{"compound": "V_In defect in the vicinity of the interface between Al2O3 and the As-terminated (001) surface of In0.5Ga0.5As", "system": "5.4 Å into the In0.5Ga0.5As from interface 2, the lower As-terminated (001) face of In0.5Ga0.5As against Al2O3, at a site bonded to 4 As", "method": "r2SCAN", "remark": "one site in one model; the defect moves or rebonds away from this site; the same calculation in HSE06 missed its lab check", "E(+1/-1) − EV, with EV of In0.5Ga0.5As [eV]": 0.05}